1. ZrVO$_{3}$(PO$_{4}$) (P2$_{1}$/c): DFT (r2SCAN) formation energy from the elements -2.87 eV/atom
2. NiIrBe2 (Fm-3m): DFT (r2SCAN) charge-current spin polarization P$_{j}$ (majority spin positive) 0.0 %, smallest principal plasma frequency 7.17 eV, largest plasma energy ħω_p along any direction 7.17 eV, resistivity–mean free path product 8.9 10⁻¹⁶ Ω m², ρλ along the best axis 8.9 10⁻¹⁶ Ω m², ρλ figure of merit along the least favorable axis 8.9 10⁻¹⁶ Ω m²